First-principles data

Within r2SCAN, PtTi2S4Se2 (No. 12) (remark: doubtful) is found to have a me* of 0.88 m0.